DFT results

Cd2Ge2PSb3 in C2 by GGA-PBEsol → bulk modulus 52 GPa
H2Cd2O3 in P-3m1, 2D sheet, 2 monolayers by HSE06+D3 → calculated band gap 2.31 eV
CoAgAl2 in I-4m2, Mn substituting for Co, 1 in 9 by GGA-PBEsol → lattice constant a 3.664 Å, lattice constant c 8.166 Å, mean distance from the doped site to its 12 nearest neighbours 2.723 Å, change in volume per atom 0.753 %
YPdGa2 in Cmcm, (010) surface, 15.0 Å film by r2SCAN+D3(BJ) → density of states within about 0.2 eV of the Fermi level 0.442 states/eV per atom
(110)-oriented La5Se4S surface in I4/mmm, 9.0 Å thick by mBEEF → work function 2.28 eV
LaBiO3 in R-3, neutral Bi vacancy, 30-atom host supercell by GGA-PBEsol → net spin moment of the cell 1 μB, largest spin moment on one atom 0.151 μB
(0001)-oriented Rh3In4 surface in R-3m, 7.2 Å thick by r²SCAN → work function 4.23 eV
Au3InGaSn in P21/m, neutral Au vacancy (next to 3 Au, 3 Ga, 3 In and 1 Sn), 24-atom cell by HSEsol → density of states within about 0.4 eV of the Fermi level 0.307 states/eV per atom
IrZnGa in P-62m, (10-10) surface, 14.4 Å film by PET-OMAD-S (machine-learned potential) → surface energy 1.55 J/m²
In3Se4 in R-3m, Cu substituting for In (6-fold site), 1 in 12 by r²SCAN (remark: doubtful) → density of states within about 0.4 eV of the Fermi level 0.131 states/eV per atom
Nb3Mo9S6As2Se16 in P31m, two solute atoms near each other by GFN1-xTB (tight binding) → density of states within about 0.4 eV of the Fermi level 0.526 states/eV per atom
(110)-oriented HfZn2Ga2 surface in Cmcm, 7.6 Å thick by HSE (remark: doubtful) → density of states within about 0.2 eV of the Fermi level 0.241 states/eV per atom
Fe2As2SbP in C2/m by GGA-PBEsol → energy of formation -0.32 eV per atom
HfZr5Cu10 in I4/mmm by SOGGA (remark: doubtful: it includes the strain energy of another functional's geometry) → energy of formation -0.12 eV per atom
FrLi2As in Pmmn by r2SCAN+D3(BJ)+SOC → mean electron mass 0.19 electron masses
AuCoF6, 2D sheet by GGA-PBEsol → largest spin moment on one atom 2.825 μB
Cr4ZnC2P in P-6m2 by GGA-PBEsol → volume 10.4 Å³ per atom
WC-type MoP by optB86b-vdW → density of states within about 0.4 eV of the Fermi level 0.413 states/eV per atom
(010)-oriented Cs2NH5 surface in Cm, 10.9 Å thick by sX-LDA (remark: doubtful: it includes the strain energy of another functional's geometry) → surface energy 0.19 J/m²
Ca2AuGa in P4/mmm by LDA (remark: doubtful: it includes the strain energy of another functional's geometry) → energy of formation -0.64 eV per atom
Ga5Ge in Cmmm by SevenNet-0 (machine-learned potential) → bulk modulus 48 GPa
(001)-oriented NbNiSi surface in Pnma, 3.5 Å thick by GGA-PBEsol → calculated band gap 0.00 eV
PtPdCu2, (110) film, about 8 Å thick by HSE → work function 5.25 eV
K2VBr6 in Fm-3m by mBEEF → density of states within about 0.4 eV of the Fermi level 0.468 states/eV per atom, spin polarisation near the Fermi level 94.95 %, largest spin moment on one atom 1.341 μB
(11-20)-oriented Co2NiAl3 surface in P3m1, 5.4 Å thick by PET-OMat-S (machine-learned potential) → surface energy 1.55 J/m²
(100)-oriented SnSi4C surface in Imm2, 7.1 Å thick by PBEsol+D3 (remark: doubtful: it includes the strain energy of another functional's geometry) → surface energy 1.15 J/m²
Ti2Ni2Ga in P4/mbm by r²SCAN → density of states within about 0.2 eV of the Fermi level 0.536 states/eV per atom
Mn2Fe4CoNi5 in Pmm2 by GGA-PBEsol → volume 10.6 Å³ per atom
Li2ZrF6 in P-31m, (11-20) surface, 7.5 Å film by HISS → electron affinity 2.56 eV
Ca3TaNb3N8 in R-3m, P-on-N substitution (3-fold site), dopant: P, 6.25% by HISS → density of states within about 0.4 eV of the Fermi level 0.194 states/eV per atom
α-Zn3V2O8, Bi-on-vanadium substitution, 1/4 substitution by GGA-PBEsol → calculated gap between filled and empty levels 0.925 eV
Ba4CaF10 in I4/m, neutral Ba vacancy, 30-atom host supercell by r²SCAN → net spin moment of the cell 2 μB, largest spin moment on one atom 0.506 μB